First-principles data

r2SCAN+rVV10+SOC predicts that a neutral S-on-Sn antisite (site 1 of 2) in PbSnSSe in Cm (36-atom cell, from the pure elements) (remark: doubtful: it includes the strain energy of another functional's geometry) has a formation enthalpy of 1.47 eV.
DFT (r2SCAN) gives zinc replacing magnesium (ZnMg) (site 3 of 3) in LaMg9Ca2 in C2/m, #12 (1 in every 27 substituted) a substitution energy E_sub of -0.16 eV.
DFT (PBEsol) predicts that a neutral native fluorine interstitial (F_i) in Sc2CsF7 in Cmmm, #65 (relative to the pure elements, supercell of 30 atoms) has a formation enthalpy of 0.51 eV.
DFT (r2SCAN) predicts that phosphorus replacing germanium (PGe) in ordered Ge0.2Si0.8 in I41/amd, #141 (1 in every 10 substituted) has a unit-cell parameter a of 3.865 angstrom, a lattice constant c of 27.34 angstrom, an average nearest-neighbor distance at the 4-coordinate dopant site of 2.339 angstrom and a relative change in volume per atom of -0.764 %.
HSE12s predicts that the (110) surface of Ir4CoAl5 in P4/mmm (6.3 Å film) (remark: doubtful: it includes the strain energy of another functional's geometry) has a surface energy σ of 2.24 J/m2.
DFT (r2SCAN) gives a neutral native titanium interstitial (Ti_i) in MoTi7C4 in R3m, #160 (relative to the pure elements, supercell of 24 atoms) a formation enthalpy of 4.66 eV.
r2SCAN+D3(BJ)-ATM predicts that AgYLaCa in P4mm, #99 has a V/N of 30.8 Å³ per atom.
MVS gives Ni6PtFe in P-6m2, #187 a calculated E_g of 0.00 eV.
optPBE-vdW predicts that ordered Sr0.5Ca1.5Zn in P4mm, #99 (remark: doubtful: it includes the strain energy of another functional's geometry) has an E_form of -0.21 eV per atom.
r2SCAN+SOC predicts that As substituting for Ge (next to 3 Ge and 1 Sn) in Sn3Ge2 in Cm (1 in 12) (remark: doubtful: it includes the strain energy of another functional's geometry) has a substitution energy E_sub of 0.25 eV.
r2SCAN+SOC predicts that ordered Sr0.5Ca0.5ZnSi in P-3m1, #164 has a N(E) within ~0.4 eV of E_F of 0.223 states/eV per atom.
AM05 predicts that a neutral native selenium interstitial (Se_i) in KCsSeF6 in P312, #149 (simulation box of 27 atoms) has a total magnetization of the cell of 2 μB and a maximum atom-resolved spin moment of 1.748 μB.
B1WC predicts that titanium replacing silicon (TiSi) in thortveitite-type YDS (1 in every 6 substituted) has a calculated largest E_g near the Fermi energy of 6.224 eV and a calculated E_LUMO − E_HOMO of 6.224 eV.
DFT (PBEsol) predicts that the (110) facet of NiPdSb in F-43m, #216 (film thickness 8.3 Å) has a surface energy σ of 1.26 J/m2.
DFT (PBEsol) gives Al3Co2Fe in P4/mmm, #123 a V/N of 11.3 Å³ per atom.
DFT (r2SCAN) predicts that nickel replacing iron (NiFe) in D019 Fe3Ge (1 in every 18 substituted) has a N(E) within ~0.4 eV of E_F of 0.552 states/eV per atom, a spin polarization near the Fermi level of -23.33 %, a total magnetization of the cell of 41.29 μB and a maximum atom-resolved spin moment of 2.537 μB.
DD-r2SCANH predicts that a neutral S vacancy (next to 1 Be and 3 Zn) in Be2Zn3S3Se2 in R3m (40-atom cell) has a calculated largest E_g near the Fermi energy of 2.476 eV and a calculated E_LUMO − E_HOMO of 2.476 eV.
DFT (r2SCAN) gives a neutral S vacancy in Hg3ZnS2Se2 in Cmm2 (32-atom cell) an average nearest-neighbor outward relaxation at the defect site of -0.300 angstrom and a largest host-atom relaxation distance of 0.847 angstrom.
DFT (PBEsol) gives the (100) facet of Cd2Cu9Pr in P4/mbm, #127 (film thickness 8.3 Å) a work function of 4.50 eV.
DFT-LDA predicts that neutral nickel on the aluminum site (NiAl) (next to 6 Ni) in Al2Ni3PdZr2 in P3m1, #156 (simulation box of 32 atoms) has a N(E) within ~0.4 eV of E_F of 0.646 states/eV per atom.
DFT (r2SCAN) predicts that the (001) surface of Ba2HfO4 in I4/mmm (6.7 Å film) has a nearest-neighbor distance averaged over all atoms of 2.309 angstrom, a z_max − z_min of the slab's atomic positions of 4.155 angstrom and a closest atom–atom distance of 2.078 angstrom.
DFT (r2SCAN) gives the (110) surface of PbO2 in I4/m (15.9 Å film) an electron affinity χ of 7.15 eV.
DFT (r2SCAN) gives Fr3HBrF in C2/m, #12 (remark: doubtful: the cell and its end members may not have kept one structure) an excess enthalpy over a mechanical mixture of P-3m1 Fr3HF2 and P-3m1 Fr3HBr2 of 51.72 meV/atom.
hybrid DFT (HSE06) gives CaMoO3 in Pnma (remark: doubtful: the cells may differ in a second way, such as a distortion that only some of them made, so their differences needn't come from the stated change) a N(E) within ~0.4 eV of E_F of 0.383 states/eV per atom.
HISS gives the (001) facet of Pt2Mg5 in C2/c, #15 (film thickness 11.2 Å) a work function of 3.85 eV.
DFT (PBEsol) predicts that the (100) facet of Ag4NaCl5 in I4/mmm, #139 (film thickness 5.8 Å) (remark: doubtful: the cells may differ in a second way, such as a distortion that only some of them made, so their differences needn't come from the stated change) has a surface energy σ of 0.38 J/m2.
rMS-RPBEl gives barium replacing potassium (BaK) in K2RbI3 in Immm, #71 (1 in every 10 substituted) a calculated largest E_g near the Fermi energy of 4.757 eV and a calculated E_LUMO − E_HOMO of 0.000 eV.
DFT-LDA predicts that the (100) facet of Ni6Ir2Mn in P-1, #2 (film thickness 8.6 Å) (remark: not the ground state) has a work function of 5.20 eV.
hybrid DFT (HSE06) gives selenium replacing tellurium (SeTe) in Pb7S6Te in R-3m, #166 (1 in every 4 substituted) (remark: doubtful: it includes the strain energy of another functional's geometry) a substitution energy E_sub of -0.34 eV.
DFT-LDA predicts that a neutral Sr vacancy in SrMg2Zn2In2 in R-3m (49-atom cell) has a N(E) within ~0.4 eV of E_F of 0.335 states/eV per atom.
MS-B86bl predicts that BiPd9Ca2 in P4/mmm, #123 has a N(E) within ~0.4 eV of E_F of 0.706 states/eV per atom.
DFT (r2SCAN) predicts that neutral bromine on the antimony site (BrSb) in La5Sb3Br in P63/mcm, #193 (relative to the pure elements, supercell of 36 atoms) has a formation enthalpy of 0.48 eV.